Calculated properties

layered perovskite K2SrTa2O7 | DFT-HSE06 | clamped-ion dielectric permittivity ε(∞) 3.61 | RI 1.90 | n_max − n_min 0.083 | reflectivity below the band gap 0.096 | electronic part of the polarisability (αel) 19.1 Å³ per formula unit